Computed values

- orthorhombic Ta$_5$Tl$_3$ (Cmmm): optB88-vdW density of states N(E) averaged over approximately E$_F$ ± 0.4 eV 0.578 states/eV per atom
- HfRh3Ge2 (P63/mmc), neutral Rh vacancy (14-fold site), 36-atom cell: HSE density of states N(E) averaged over approximately E$_F$ ± 0.4 eV 0.309 states/eV per atom
- WMo5Ir4Pt2 (Pmm2), neutral Pt-on-Mo antisite (site 3 of 5), 48-atom cell: r²SCAN density of states N(E) averaged over approximately E$_F$ ± 0.4 eV 0.579 states/eV per atom
- orthorhombic WAlO$_4$ (Cmmm), Lu incorporated on the W sublattice, x_Lu = 25%: HSE density of states N(E) averaged over approximately E$_F$ ± 0.4 eV 0.114 states/eV per atom
- Nb3WSeTe7 (Cm): HSEsol density of states N(E) averaged over approximately E$_F$ ± 0.4 eV 0.514 states/eV per atom
- monoclinic Nb$_2$CrW$_2$ (C2/m): HSE density of states N(E) averaged over approximately E$_F$ ± 0.4 eV 0.476 states/eV per atom
- Zr2NiZn3 (P63/mmc): HISS density of states N(E) averaged over approximately E$_F$ ± 0.4 eV 0.502 states/eV per atom
- tetragonal YCu$_4$ (I4/mmm): HSE density of states N(E) averaged over approximately E$_F$ ± 0.4 eV 0.360 states/eV per atom